r2SCAN-D4//PBE0-D3(BJ) gives the gas-phase reaction SiH3OCH(CH3)2 → CH3CHCH2 + SiH3OH (remark: the same calculation in ωB97M-V missed its lab check on main-group barriers) an activation enthalpy at 298 K (one step) of 225.5 kJ/mol.

r2SCAN gives an In atom (bonded to 6 O at 2.09 to 2.35 Å) in amorphous InGaZnO4 (cooled at 270 K/ps) (defect-free, quenched sample 1) (remark: such values missed their lab check, which had only other elements; a learned potential made the glass) a ¹¹⁵In nuclear quadrupole coupling constant (C_Q) of 125 MHz and an electric field gradient asymmetry parameter of 0.67.

transition-state theory on r2SCAN+rVV10 (no better than guessing on published processes) predicts that the initial uptake of bis(ethylbenzene)molybdenum after the inhibitor bis(dimethylamino)dimethylsilane (100 Pa; a full layer wherever it stays) on clean W(110) vs. a-Si3N4, σ(NH2) = 4.3 nm⁻², σ(NH) = 4.3 nm⁻² (gas-phase precursor at a pressure of 10 Pa) (remark: this method missed its lab check on sticking probabilities; first steps on ideal surfaces, not a film's selectivity; one patch of a glass that a learned potential made; the slab has a lower form; this approach missed its lab check on selectivity; uptake on Si3N4 is rough; uptake on W(110) is rough) has a log10[uptake rate on W(110) / uptake rate on Si3N4] at 150 °C of 8.3, a log10[uptake rate on W(110) / uptake rate on Si3N4] at 250 °C of 6.8 and a log10[uptake rate on W(110) / uptake rate on Si3N4] at 350 °C of 5.7.

PBE0-D3(BJ)//ωB97X-D3(BJ) gives the gas-phase dissociative electron attachment e⁻ + SnCl3(StBu) → SnCl2(StBu) + Cl⁻ (remark: not checked against measurements) a minimum energy thermochemically required for the reaction at 0 K of 0.01 eV.

rev-vdW-DF2 predicts that cyclo[CH2CH2CH2CH2CH] adsorbed on Si-terminated TiSi(210) (axes b < c < a) has a total net Bader charge summed over the adsorbate atoms of -0.64 e, a change in work function due to adsorption of one adsorbate per 0.97 nm² of -0.63 eV and a highest unscaled harmonic adsorbate frequency ω_max of 3004 cm-1.

r2SCAN+rVV10 predicts that the (001) surface of m-phase (P21/c) HfO2 (with water at a chemical potential of -1.0 eV from a free molecule's energy at 0 K, lowest termination found) (remark: not checked against measurements) has a water coverage of 7.6 H2O per nm².

RPBE ΔSCF on r2SCAN+rVV10 geometries gives a C atom (bonded to 2 H and 2 C; one of 2 alike) of intact adsorbed BuOH on bare Ru(0001) (coverage 0.99 per nm²) (remark: not checked against measurements) a core-level C 1s binding-energy shift (relative to C bonded to 2 H and 2 C in gaseous BuOH, 1.52 and 1.52 Å from its heavy neighbours, after adding the adsorbate-free surface's work function) of -0.88 eV.

r2SCAN predicts that AlN (space group P63mc, No. 186) (WZ, [0001] compression, other σ_ij = 0) has an E_strain at 0.8% compressive strain of 0.7 meV/atom, an E_strain at 2% compressive strain of 4.4 meV/atom, an E_strain at 4% compressive strain of 16.9 meV/atom, an E_strain at 6% compressive strain of 36.1 meV/atom, an E_strain at 8% compressive strain of 59.5 meV/atom and an E_strain at 8.6% compressive strain of 67.4 meV/atom.

HSE06 predicts that one F atom replacing one O atom in amorphous In-Ga-Zn oxide (In:Ga:Zn atomic ratio 1:3:6) (O site, original bond lengths 1.87 Å (Ga) and 1.97, 2.05, 2.05 Å (Zn)) (remark: a learned potential made the glass; not checked against measurements; one site in one model; the ion has left its site, so it's more like an interstitial near a neutral vacancy; includes a lasting rearrangement of the glass) has a (+/-) thermodynamic transition level below the conduction band edge of -0.72 eV.

scalar-relativistic r2SCAN gives a two-atom system of uncharged Ca and Tl in free space (lowest-lying state found, unrestricted orbitals) an expectation value of S² at a separation of 0.3 Å of 0.75, an expectation value of S² at a separation of 0.35 Å of 0.76, an expectation value of S² at a separation of 0.4 Å of 0.76, an expectation value of S² at a separation of 0.45 Å of 0.76, an expectation value of S² at a separation of 0.5 Å of 3.76 and an expectation value of S² at a separation of 0.6 Å of 8.76.

r2SCAN predicts that Ag-doped Σ5 (210)[001] symmetric tilt grain boundary in fcc Ir (solute coverage 1.21 atoms/nm²) (remark: this method missed its lab check) has a strongest-binding-site segregation energy, relative to the most stable site in bulk Ir (negative if bound) of -1.04 eV.

PBE0-D3(BJ)//ωB97X-D3(BJ) predicts that gaseous BH(AsH3) (name: (arsine)hydridoboron) (remark: not checked against measurements; a ground state's spin is unsure; a species has a lower, rearranged form; the neutral has a lower form) has a vertical ionization energy of 7.15 eV, an adiabatic ionization energy (rearranged cation) of 6.42 eV, a vertical electron affinity (VEA) of 0.16 eV and an AEA with rearrangement upon electron attachment of 3.66 eV.

r2SCAN on HSE06 geometries gives a vacant nitrogen site paired with a vacant silicon site in sinoite (Si2N2O) (charge 0, spin 1/2, about C1 symmetry, nucleus: Si with 1 O at 1.63 Å and 3 N at 1.72 to 1.73 Å, 3.71 Å from the atom with the most spin) a site spin magnetisation (Voronoi-cell integration) of 0.001 electrons.

ωB97M-V/SMD//B3LYP-D4 gives the reaction of the silicon oxynitride model cluster SiF3-OSi(NH2)3 with aqueous OH⁻ to break the Si–O bond (extra explicit waters: 3, etchant: 1 M, mechanism: associative) (remark: this method missed its lab check; no saddle was found, so a constrained structure stands in for it) an electronic energy of the first transition state (Si-O bond formation) relative to the separated reactants of -28.3 kJ/mol.

HSE06 gives cadmium on a lattice site in cubic diamond (C) (lowest-energy structure taken separately for each charge) a lowest diagonal component of the elastic dipole tensor in its principal axes, for charge state -1 and a Fermi level at the valence band edge (positive if it swells the crystal) of 36.4 eV, an intermediate principal value of the force dipole tensor (elastic dipole, positive for dilation of the crystal) in the -1 charge state, E_F at the valence band top of 49.3 eV and a maximum principal elastic dipole, charge -1, E_F − E_VBM = 0 (positive for expansion) of 49.3 eV.

harmonic transition-state theory on RPBE//rev-vdW-DF2 gives the reaction CO* → C* + O* on Mo/Si-terminated tetragonal MoSi2(110) (remark: a much lower path may exist) a log10(k_f/s⁻¹) at 200 °C of -9.6, a log10(k_f/s⁻¹) at 300 °C of -5.9, a log10(k_f/s⁻¹) at 400 °C of -3.3, a log10 of the reverse reaction rate per site in s⁻¹ at unit coverages and 300 °C of -4.5 and a log10 γ at 300 °C, γ = reaction probability per gas-surface collision of -7.8.

r2SCAN+rVV10 predicts that a top La atom (originally bonded to 9 F) carrying 1 OiPr (the surface has 1 F fewer) on LaF3 (0001) surface (1.33 nm² surface cell) has an atomic charge of La from Bader analysis of 2.38 e, an overall QTAIM (Bader) charge of the ligands of -0.71 e, a Δz(La), outward positive of 0.04 Å, a minimum La-surface bond length of 2.43 Å and a N_b(La–surface), remaining of 8.

detailed balance with unit sticking on RPBE//rev-vdW-DF2 gives adsorbed AlH2(N(CH3)2) on W(110) (remark: the same calculation in rev-vdW-DF2 missed its lab check on binding energies) a log10(k_d/s⁻¹) for desorption at 200 °C of -5.0, a log10(k_d/s⁻¹) for desorption at 300 °C of -0.9 and a log10(k_d/s⁻¹) for desorption at 400 °C of 1.9.

harmonic transition-state theory on rev-vdW-DF2 predicts that the reaction TaCl* → Ta* + Cl* on Al-terminated Al3Ta(110) (remark: this method missed its lab check on barriers) has a log10(k_f/s⁻¹) at 200 °C of 2.5, a log10(k_f/s⁻¹) at 300 °C of 4.3, a log10(k_f/s⁻¹) at 400 °C of 5.5 and a log10 of the reverse reaction rate per site in s⁻¹ at unit coverages and 300 °C of 11.2.

r2SCAN-D4//ωB97X-D3(BJ) gives the gas-phase ion-pair formation e⁻ + MoCl2(OMe) → MoCl(OMe)⁺ + Cl⁻ + e⁻ (remark: not checked against measurements) a minimum energy thermochemically required for the reaction at 0 K of 8.02 eV.

r2SCAN predicts that Ge_Ga at the (0001) I2 stacking fault in GaN (space group P63mc, No. 186) (defect charge of +1) has a Bader charge on Ge at the site closest to the fault plane of 2.05 e, a d_NN(Ge), site closest to fault plane of 1.883 Å, a Bader charge on Ge in the bulk-like region far from the fault of 2.07 e and a distance between Ge and its closest neighboring atom, far from the fault of 1.882 Å.

RPBE ΔSCF on r2SCAN+rVV10 geometries gives a C atom (in C4H8O; bonded to H, C and O, and to O of the surface) of reacted butanal (turned into C4H9O2 (with OH from the slab, on Ti)) on TiN(111), with a full layer of O in the places of the next N, and H on one O in three (coverage 1.08 per nm²) (remark: not checked against measurements; an idealized termination; other products may be lower) a core-level C 1s binding-energy shift (relative to C bonded to H, O and C in gaseous butanal, after adding the adsorbate-free surface's work function) of -2.66 eV.

HSE06-D3(BJ)//r2SCAN+rVV10 gives the reaction BH3(g) → BH2* + H* (dissociative adsorption) at the two atoms of one dimer (bare Si and bare Si) on clean Si(001)-2x1, one As in the nearest non-bonded like site of the top layer (2.36 nm² surface cell) (remark: not checked against measurements) an E_ads before reaction (negative = bound) of -2.19 eV and an energy of the product relative to the separated reactants of -2.15 eV.

scalar-relativistic r2SCAN gives a two-atom system of uncharged Co and Ta in free space (in the lowest electronic state located) an energy of the HOMO with the atoms 0.7 Å apart of -3.52 eV, an energy of the HOMO with the atoms 0.8 Å apart of -4.53 eV, an energy of the HOMO with the atoms 0.9 Å apart of -4.38 eV, an energy of the HOMO with the atoms 1 Å apart of -4.29 eV, an energy of the HOMO with the atoms 1.1 Å apart of -4.16 eV and an energy of the HOMO with the atoms 1.2 Å apart of -3.33 eV.

ωB97X-D3(BJ) gives gaseous CHF=CF (name: 1,2-difluorovinyl radical) a zero-point energy correction of 0.673 eV, a minimum harmonic frequency ω_min of 218 cm-1 and a highest harmonic frequency of 3271 cm-1.

a collision-limit estimate on r2SCAN-D4//PBE0-D3(BJ) with Lindemann falloff gives the gas-phase reaction Al(CH3CH(CH2)CH3)2(dmap) → Al(CH3CH(CH2)CH3)(dmap) + CH3CH(CH2)CH3 (dmap: 1-dimethylamino-2-propoxide) (remark: not checked against measurements) a log10 of the upper limit to the rate constant in s⁻¹ at 300 °C in 100 Pa of N2 of -7.5.

r2SCAN molecular dynamics gives the recoil ejection of F from the surface of Si(100)-(2×1):H surface (one H per dimer atom) after substitution of F for H at 6.8 sites/nm² (outermost F atom with 1 F-Si bond to the surface, 6.914 eV recoil along the outward surface normal, 1.18 nm² cell, 0 K, single trajectory) a sphere-integrated magnetic moment on the F after 6.73 fs of 0.00 Bohr magnetons, a sphere-integrated magnetic moment on the F after 14.88 fs of 0.00 Bohr magnetons, a sphere-integrated magnetic moment on the F after 25.39 fs of 0.36 Bohr magnetons, a sphere-integrated magnetic moment on the F after 36.53 fs of 0.52 Bohr magnetons, a sphere-integrated magnetic moment on the F after 53.04 fs of 0.58 Bohr magnetons and a sphere-integrated magnetic moment on the F after 72.19 fs of 0.61 Bohr magnetons.

LAK on r2SCAN geometries gives an O atom (neighbours Ga at 1.92 Å (which has 5 O), In at 2.11 Å (6 O), In at 2.14 Å (6 O), In at 2.63 Å (6 O); 2.02 Å from the defect) at an O vacancy (charge +1; the missing O was bonded to 3 In and 1 Ga; nearest metals Ga at 1.7 Å, In at 1.9 Å, In at 2.4 Å, In at 3.2 Å and Ga at 3.4 Å) in amorphous In-Ga oxide (In:Ga = 3:1) (remark: a learned potential made the glass; it may ionize in a larger cell; this form is never the stable one in HSE06) a spin-up minus spin-down s-electron count in the atomic PAW sphere of 0.005 electrons and a n_p↑ − n_p↓ within the atomic PAW sphere of 0.039 electrons.

rev-vdW-DF2 gives Hf_W–H_ad complex in free-standing monolayer 2H-WSe2 (remark: the same atoms are lower as another defect; such values missed their lab check) a (0/-) thermodynamic transition level above the valence band edge of 0.50 eV, a (0/-) thermodynamic transition level below the conduction band edge of 1.10 eV and a position of the 0/-1 defect transition level relative to E_vac of -4.81 eV.

transition-state theory on rev-vdW-DF2//r2SCAN+rVV10 gives the reaction Ru(EtCp)2 → C14H17Ru* + H* (by C-H scission; Ru(EtCp)2 = bis(ethylcyclopentadienyl)ruthenium) at a full inhibitor layer of pyridine (bound by pyridine → C5H4N* + ½ H2; 4.7 per nm²), less one molecule per cell, on clean Cu(111) surface (10 Pa gas pressure, 1.48 nm² cell) (remark: not checked against measurements; an unconfirmed saddle; assumes that the H is carried off; with estimated vibrations) a log10 of the net rate per site in s⁻¹ at 150 °C, ignoring competing reactions of -16.0, a log10 of the net rate per site in s⁻¹ at 250 °C, ignoring competing reactions of -13.1 and a log10 of the net rate per site in s⁻¹ at 350 °C, ignoring competing reactions of -11.0.

HISS predicts that aluminum-site phosphorus in corundum (Al2O3) (μ_tot(q = 0) = 0 μB, μ_tot(q = -1) = 1 μB) has a configuration-coordinate difference ΔQ between the q = 0 and q = -1 equilibrium geometries of 4.11 amu^½ Å and a largest atomic displacement between the 0 and -1 charge states of 0.57 Å.

HSE06 on r2SCAN geometries gives a Zn atom (bonded to 4 O; 2.91 Å from the defect) at interstitial H (charge -1; as H on metal; nearest metals In at 1.9 Å, In at 2.0 Å, In at 2.2 Å, Zn at 2.9 Å and In at 3.5 Å) in non-crystalline In–Ga–Zn oxide with [In]:[Ga]:[Zn] = 5:1:6 (remark: such values missed their lab check; a learned potential made the glass; usually not the lowest form at this charge; includes a lasting rearrangement of the glass) an electric quadrupole interaction constant C_Q(⁶⁷Zn) of -10.7 MHz.